DFT results

ordered In0.75Ga0.25Sb (No. 121) by r2SCAN+rVV10 → energy above the hull (EAH) 5 meV per atom, cohesive energy Ec 2.97 eV atom⁻¹, theoretical density 5.67 g/cm^3, formation energy with SOC -0.199 eV atom⁻¹
PbZnIn2O6 (R3) by DFT-HSE06 → calculated energy band gap 1.88 eV
Er2P3N7 (No. 113) by DFT-r2SCAN → electron effective mass for density of states calculations 0.70 m0, effective density of states in the conduction band at 300 K 1.5e+19 cm⁻³, E_CB2 − E_CB1 0.95 eV, hole mass 1.6 m0, valence band DOS mass 3.0 m0, valence band effective density of states Nv at 300 K 1.3e+20 cm⁻³
Ag3La (No. 63) by DFT-r2SCAN → C_abs/V of a small sphere in water (400–700 nm) 27 μm²/μm³, C_abs/V of a small sphere in water (700–1350 nm) 5.5 μm²/μm³
LaBr2F (No. 160) by r2SCAN+rVV10 → electron occupation of the 2p subshell per fluorine atom 5.4, centre of gravity of the occupied F 2p states with respect to the top of the valence band -4.47 eV
NaTeO2Cl (P21/m) by DFT-r2SCAN → electron occupation of the 2p subshell per oxygen atom 5.0, centre of gravity of the occupied O 2p states with respect to the top of the valence band -2.65 eV
InPbSeI (No. 160) by r2SCAN+SOC → valence-band spin-splitting energy 0.00 meV, linear spin-splitting coefficient for holes 0.23 eV Å, spin-orbit-induced spin splitting in the conduction band 340 meV, coefficient α of the linear-in-k spin splitting in the conduction band 2.2 eV Å
SrCaGa4O8 (Imm2) by r2SCAN shifted to the HSE06 gap → long-wavelength refractive index 1.76, electronic part of the relative permittivity (εel) 3.08, refractive index at 589 nm 1.78, static electronic birefringence 0.042, refractive-index anisotropy at 589 nm 0.046, V-number 39
V (No. 194) by DFT-r2SCAN → plasma frequency ωp 2.35 eV, rms electron group velocity at EF 2.31 ×10⁵ m/s, product of electrical resistivity ρ and carrier mean free path λ 23.7 ×10⁻¹⁶ Ω m², minimum plasma energy ħω_p 2.08 eV, ħω_p (max) 2.47 eV, electrical resistivity times electron mean free path (ρ·λ) for transport along the best axis 21.6 ×10⁻¹⁶ Ω m²; vs experimental value: V (Im-3m): plasma energy 4.92 eV (from infrared Drude fit, optical)
Hg2Ag2BaO4 (No. 125) by DFT-r2SCAN → electron effective mass for density of states calculations 0.33 m0, effective density of states in the conduction band at 300 K 4.8e+18 cm⁻³, E_CB2 − E_CB1 0.28 eV, hole mass 1.6 m0, valence band DOS mass 1.7 m0, valence band effective density of states Nv at 300 K 5.6e+19 cm⁻³
NiPt3Zn4 (I4/mmm) by DFT-r2SCAN → formation energy -0.53 eV atom⁻¹
BiNa2RbCl6 (No. 146) by r2SCAN+rVV10 → average atomic basin volume of rubidium from Bader analysis 28.6 Å³, average atomic basin volume of sodium from Bader analysis 9.1 Å³, average atomic basin volume of bismuth from Bader analysis 21.2 Å³, average atomic basin volume of chlorine from Bader analysis 35.6 Å³
Rh2NiF11 (No. 45) by DFT-HSE06 → magnitude of the largest Ni magnetic moment within atomic spheres 1.77 μB, magnitude of the largest Rh magnetic moment within atomic spheres 0.79 μB, magnitude of the largest F magnetic moment within atomic spheres 0.16 μB
AuAgF4 (No. 140) by DFT-r2SCAN → bulk elastic modulus 52 GPa
SnIn3Zn4Sr2 (No. 115) by DFT-r2SCAN → plasma frequency ωp 5.23 eV, rms electron group velocity at EF 8.77 ×10⁵ m/s, product of electrical resistivity ρ and carrier mean free path λ 16.3 ×10⁻¹⁶ Ω m², minimum plasma energy ħω_p 4.00 eV, ħω_p (max) 5.74 eV, electrical resistivity times electron mean free path (ρ·λ) for transport along the best axis 13.5 ×10⁻¹⁶ Ω m²
NiFe3 (No. 123) by DFT-r2SCAN → interband imaginary permittivity ε″ at 0.5 eV 36, interband imaginary permittivity ε″ at 0.75 eV 41, interband imaginary permittivity ε″ at 1 eV 24, interband imaginary permittivity ε″ at 1.25 eV 18, interband imaginary permittivity ε″ at 1.5 eV 18, interband imaginary permittivity ε″ at 2 eV 17
Hf2PtN (Cmcm) by DFT-r2SCAN → average interband ε₂ between 800 and 2500 nm 31
Zn7AuY2 (No. 115) by DFT-r2SCAN → formation energy -0.40 eV atom⁻¹
PuNiCs2O6 (No. 164) by r2SCAN+U → average atomic basin volume of cesium from Bader analysis 36.0 Å³, average atomic basin volume of nickel from Bader analysis 9.1 Å³, average atomic basin volume of plutonium from Bader analysis 12.8 Å³, average atomic basin volume of oxygen from Bader analysis 16.6 Å³
ordered Ca3Sb1.5As0.5 (No. 14) by DFT-r2SCAN → Eg (r2SCAN, no SOC) 1.32 eV
ordered In0.5Al0.5N (No. 26) by DFT-r2SCAN → electron occupation of the 5s subshell per indium atom 0.7, centre of gravity of the occupied In 5s states with respect to the top of the valence band -5.54 eV, electron occupation of the 5p subshell per indium atom 1.0, centre of gravity of the occupied In 5p states with respect to the top of the valence band -2.73 eV, electron occupation of the 3p subshell per aluminum atom 0.8, centre of gravity of the occupied Al 3p states with respect to the top of the valence band -3.25 eV
Ca3Mg2In4 (C2/m) by DFT-r2SCAN → density of states at the Fermi level 0.32 per eV per atom
Zn3Ag2Rh (No. 65) by DFT-r2SCAN → wavelength of the reflectance dip 440 nm, R_min at the reflectivity dip 41 %
Mn17S18 (No. 166) by DFT-HSE06 → calculated energy band gap 0.00 eV